the (11-1) ZnC6O8N2·2H2O surface (C2/c) was studied in r2SCAN+rVV10, where its E_surf equals 0.23 J/m2. the (210) Ta4Os surface (I4/m) was studied in r2SCAN, where its E_surf equals 2.99 J/m2.